Calculated properties

Calculations on NbMoS4 (P-6m2) (-1% uniaxial strain along [11-20]) with LDA yield a computed electronic band gap of 0.00 eV.
With r2SCAN, we obtain for barium titanium lead oxide (Ba3Ti2PbO9) (Cmmm, no. 65) (remark: doubtful) a hole effective mass (harmonic mean over directions) of 1.440 m₀.
With LDA, we obtain for intermetallic TiW2Al (Fm-3m, no. 225) a volume per atom of 14.9 A^3/atom.
Calculations on intermetallic AgSn4 (P-6m2, no. 187) with LDA (remark: without LO-TO splitting) yield a highest optical phonon frequency at Γ of 130 cm^-1.